Compound & Theory & Remark & Result \\
\hline
CaSi on BP(110) & DFT (r2SCAN) & - & interface energy 0.956 J/m^2 \\
monolayer ZrS3 stacked on monolayer antimonene & r²SCAN+rVV10 & - & interlayer binding energy 14.2 meV Å⁻²; interface spacing 3.57 angstrom; interface dipole 0.0732 eV \\
RuO2(101) (P42/mnm)/AlTaO4(001) (Pbcn) interface, coincidence cell 2 & r²SCAN+rVV10 & this method failed a lab check: work of separation & work of separation W_sep 2.77 J/m^2 \\
Fm-3m Al(110) on P-3m1 Mg3Sb2(10-11) & r²SCAN+rVV10 & this method failed a lab check: work of separation & work of separation W_sep 0.714 J/m^2 \\